r2SCAN+rVV10 gives the reaction Si2H6(g) + H* → SiH3* + SiH4(g) (exchange with a surface group; the molecule's Si atom gives one of its own H atoms to the leaving group, and takes the surface's) at a surface Si atom on H/Si(001)-(2×1) with ε∥ = −3.0% (2.22 nm² slab cell) (remark: not checked against measurements) an energy barrier measured from the adsorbed state of 1.82 eV, a transition state energy with respect to the isolated reactants of 1.53 eV, a reverse reaction barrier relative to the adsorbed product state of 1.96 eV and an energetic span δE, max(Ej − Ei) with state j after state i, desorption included of 1.82 eV. RPBE//r2SCAN+rVV10 predicts that the reaction O-AlMeCl* + NH3 → O-AlCl(NH2)* + CH4 (co-reactant's ligand exchange; following O-H* + AlMe2Cl → O-AlMeCl* + CH4; the grafted Al is bonded to one O and one OH of the surface) on hydroxylated α-cristobalite SiO₂(101) with 4.9 single silanols per nm² (1.63 nm² slab cell) (remark: r2SCAN+rVV10 missed its lab check on barriers; the saddle covers only part of the step) has an energy barrier measured from the adsorbed state of 1.38 eV, a transition state energy with respect to the isolated reactants of 0.38 eV and a reverse reaction barrier relative to the adsorbed product state of 1.09 eV. r2SCAN+rVV10 gives the etch step (*Ge)2(*GeF)SiF + H(g) → (*Ge)(*GeF)SiHF + *Ge• (H• breaking the Si-Ge back bond, from the Si side) on Si0.5Ge0.5(100)-(2×1), with one F on each dimer atom (at a site with one Si that starts bonded to F at 1.59, Ge at 2.38, Ge at 2.38 and Ge at 2.46 Å, whose 2.38 Å bond breaks, 1.22 nm² cell) (remark: this method missed its lab check on barriers; no saddle was found; one random arrangement of the alloy; semilocal DFT tends to lower or remove radicals' barriers) an activation energy Ea referenced to the path's starting point of 0.00 eV. optB88-vdW//r2SCAN+rVV10 gives the reaction O-H* + Ru(EtCp)(NC4H4) → O-Ru(EtCp)* + pyrrole (Ru(EtCp)(NC4H4) = (ethylcyclopentadienyl)(pyrrolyl)ruthenium) on β-Si3N4(0001) with 6.0 OH and 6.0 NH per nm² (1.50 nm² cell) (remark: r2SCAN+rVV10 missed its lab check on barriers; the slab has a lower form) a reaction barrier from the adsorbed state of 1.04 eV and a TS energy relative to separated reactants of -0.17 eV.